{"compound": "diamond cubic silicon", "space_group": "Fd-3m, no. 227", "system": "gold on a lattice site adjacent to tin on a lattice site, charge 0, spin 1/2, about Cs symmetry, nucleus: Si with 4 Si at 2.36 Å, 3.82 Å from the atom with the most spin, mean of 2 alike", "method": "r²SCAN on HSE06 geometries", "remark": "the isotropic part lacks core polarization", "isotropic part of the ²⁹Si hyperfine tensor [MHz]": -24.5, "²⁹Si anisotropic hyperfine parameter b (with A∥ = a + 2b) [MHz]": -4.25}
{"compound": "3C-silicon carbide", "space_group": "F-43m, no. 216", "system": "iron replacing silicon, 3C polytype, charge +2, spin 1, about Td symmetry, nucleus: Si with 4 C at 1.88 to 1.89 Å, 5.34 Å from the atom with the most spin, mean of 12 alike", "method": "r²SCAN on HSE06 geometries", "remark": "may be spin-contaminated; the isotropic part lacks core polarization", "isotropic part of the ²⁹Si hyperfine tensor [MHz]": -0.94, "²⁹Si anisotropic hyperfine parameter b (with A∥ = a + 2b) [MHz]": -0.11}